{"compound": "amorphous InGaZnO_x (In/Ga/Zn molar ratio 5/1/3)", "system": "O atom (of those within 4 Å) whose 1s level changes most at an O vacancy (charge 0)", "method": "LAK with a full core hole on r2SCAN geometries", "remark": "such values missed their lab check; a learned potential made the glass; some sites may ionize in a larger cell; some sites aren't minima in HSE06", "centroid of the O K-edge absorption (over 528 to 548 eV, with 1 eV broadening, calibrated to ZnO's measured peak, mean over 21 sites) [eV]": 538.35, "centroid of the O K-edge absorption (over 528 to 548 eV, with 1 eV broadening, calibrated to ZnO's measured peak, lowest of 21 sites) [eV]": 537.96, "centroid of the O K-edge absorption (over 528 to 548 eV, with 1 eV broadening, calibrated to ZnO's measured peak, highest of 21 sites) [eV]": 538.82, "scatter (1σ) of the centroid of the O K-edge absorption (over 21 sites) [eV]": 0.25, "centroid of the O K-edge absorption (over 528 to 548 eV, with 1 eV broadening, calibrated to ZnO's measured peak, mean over the 6 sites where it's bonded to 2 In and 1 Ga) [eV]": 538.33, "centroid of the O K-edge absorption (over 528 to 548 eV, with 1 eV broadening, calibrated to ZnO's measured peak, mean over the 5 sites where it's bonded to 3 In and 1 Zn) [eV]": 538.15}
{"compound": "Zn on Cu's site in amorphous Cu50Zr50", "system": "mean over sites", "method": "PBEsol on r2SCAN geometries", "remark": "not checked against measurements; a learned potential made the glass; some hops end in hardly any well; only 1 site gave a value; sites were chosen for an easy hop of the host's atom", "barrier to hop into a neighbouring Cu vacancy [eV]": 0.31}
{"compound": "pristine (101) face of TiO2 in the anatase structure", "system": "ordered monolayer of the alcohol C8H18O (R-OH → RO* + H*, R = octyl, H* on a surface anion)", "method": "BEEF-vdW on rev-vdW-DF2 geometries", "remark": "not checked against measurements; a small difference, which magnifies errors; at one density or more, protons moved, so the layer isn't quite the equation's product", "reaction energy per added molecule (on going from 2.58 to 3.45 per nm², negative if favourable) [eV]": -1.2, "reaction energy per added molecule (on going from 3.45 to 5.17 per nm², negative if favourable) [eV]": -0.9}
{"compound": "wurtzite ZnO", "system": "defect pair of an Ag-on-Zn substitution and a Si-on-Zn substitution, charge +2, spin 1/2, about C1 symmetry, nucleus: O with 3 Zn at 1.93 to 2.02 Å and 1 Ag at 2.09 Å, 2.09 Å from the atom with the most spin", "method": "PBEsol on HSE06 geometries", "isotropic ¹⁷O hyperfine coupling a [MHz]": -7.95, "axial ¹⁷O hyperfine coupling b (A∥ = a + 2b) [MHz]": -17.5, "quadrupole coupling eQVzz/h of ¹⁷O [MHz]": -1.26, "net spin on the atom (in its Voronoi cell) [electrons]": 0.109}
{"compound": "transition state of the gas-phase protolysis TaCp(CO)4 + HI → TaI(CO)4 + CpH", "system": "S = 0 pathway", "method": "ωB97X-D3(BJ)", "Ta-C distance (breaking bond) [Å]": 2.34, "Ta-C Mayer bond order (breaking bond)": 1.91, "H-I distance (breaking bond) [Å]": 2.33, "H-I Mayer bond order (breaking bond)": 0.34, "Ta-I distance (forming bond) [Å]": 3.95, "Ta-I Mayer bond order (forming bond)": 0.16}
{"compound": "α-cristobalite SiO2(101) with 4.9 single silanols per nm²", "system": "band of the bend of OH bonded to Si (mixed with the Si-O stretch of OH bonded to Si; motion of the slab's own bonds; 2 modes per cell) at the reacting site before the step Mo(CO)6 → Mo(CO)5* + CO, 1.6 nm² cell", "method": "r2SCAN+rVV10", "share of the named motion in the band [%]": 62}
{"compound": "bare C54-TiSi2(001)", "system": "Ru atom (bonded to 4 C, and to 2 Si and 2 Ti of the surface) of intact adsorbed RuCp2, coverage 0.64 per nm²", "method": "RPBE ΔSCF on r2SCAN+rVV10 geometries", "remark": "its lab check passed, but had no case like this; the thin slab distorts; the surface is metastable, as it has a lower form; partly dissociated, with a bond stretched by over 18%; its calibration, in a metal, may not carry over; a bond of the surface opens; less sure for a transition metal in a compound", "core-level Ru 3d5/2 binding energy (from the Fermi level, calibrated to one measured line) [eV]": 279.24}
{"compound": "tetragonal (P42/nmc) Hf0.5Zr0.5O2 with Ba on 6.25% of the cation sites and compensating vacancies on 3.12% of the O sites", "system": "clamped to the polar phase's (001) plane at 0% biaxial strain, in its own lowest orientation, one quasi-random Hf15Zr15Ba2O62 cell", "method": "r2SCAN+rVV10", "remark": "the tetragonal cell is distorted, and is tetragonal only on average", "mean Bader charge of Ba [e]": 1.54, "mean Bader charge of Hf [e]": 2.72, "mean Bader charge of Zr [e]": 2.69, "mean Bader charge of O [e]": -1.36}